Formula, Symmetry, Method, Result
Pd6PtGa2, "Fmmm, no. 69", r2SCAN meta-GGA, stiffness coefficient c11 231 GPa; stiffness coefficient c12 179 GPa; stiffness coefficient c13 129 GPa; stiffness coefficient c22 199 GPa; stiffness coefficient c23 165 GPa; stiffness coefficient c33 222 GPa
Cu3Zn2Ga8, "P2/m, no. 10", r2SCAN meta-GGA, number of 4p electrons per gallium atom in filled states 2.3; Ga 4p-band center vs. EF (occupied states) -4.05 eV
Sr2Cu3Ge5, Ibam, r2SCAN meta-GGA, hyperbolic window width 0.00 eV; mean imaginary dielectric constant ε₂ due to interband transitions at wavelengths of 800 to 2500 nm 33
technetium tribromide (TcBr3), "Pmmn, no. 59", r2SCAN+rVV10, stiffness coefficient c11 79.1 GPa; stiffness coefficient c12 7.4 GPa; stiffness coefficient c13 7.3 GPa; stiffness coefficient c22 27.0 GPa; stiffness coefficient c23 7.4 GPa; stiffness coefficient c33 26.7 GPa
Sr2NiPd3Ga4, "P-4m2, no. 115", r2SCAN meta-GGA, N_4d(EF) of Sr in states/(eV·Sr atom) 0.40; N_3d(EF) of Ni in states/(eV·Ni atom) 0.72; N_4d(EF) of Pd in states/(eV·Pd atom) 0.23; N_4s(EF) of Ga in states/(eV·Ga atom) 0.070; N_4p(EF) of Ga in states/(eV·Ga atom) 0.53
Na3Ca3AlSb4, "P63mc, no. 186", r2SCAN+rVV10 shifted to the HSE06 gap, no(589 nm) 3.52; index of refraction along c at a wavelength of 589 nm 3.40
Ca3Ga2Ge2, "C2/m, no. 12", r2SCAN meta-GGA, principal EFG component Vzz at the Ga site 1.36 ×10²¹ V/m²; η of the EFG at Ga 0.97; magnitude of the Ga quadrupole coupling constant 5.63 MHz; position of the highest-frequency peak in the gallium NQR spectrum 3.22 MHz; principal EFG component Vzz at the Ge site 10.2 ×10²¹ V/m²; η of the EFG at Ge 0.33
Ba3Ag2In3, "C2/m, no. 12", r2SCAN meta-GGA, number of 5p electrons per indium atom in filled states 2.7; In 5p-band center vs. EF (occupied states) -1.34 eV
Ti4PTe5, C2/m, r2SCAN meta-GGA, stiffness coefficient c44 35.6 GPa; stiffness coefficient c55 32.2 GPa; stiffness coefficient c66 37.8 GPa; stiffness coefficient c15 3.9 GPa; stiffness coefficient c25 -6.0 GPa; stiffness coefficient c35 -9.0 GPa
Cr3SeI6Br, P3m1, r2SCAN+U+rVV10, effective density of states in the valence band at 300 K 1.5e+20 cm^-3; E(VB) − E(VB−1) in the spin channel of the valence-band maximum 0.00 eV; absolute VBM↑–VBM↓ separation 0.09 eV
Na2SrLaF8, "I-4m2, no. 119", r2SCAN meta-GGA, average Bader charge of Na 0.92 e; average Bader charge of Sr 1.72 e; average Bader charge of La 2.36 e; average Bader charge of F -0.74 e
LaScS2, "R-3m, no. 166", r2SCAN meta-GGA, average Bader charge of La 1.42 e; average Bader charge of Sc 1.70 e; average Bader charge of S -1.56 e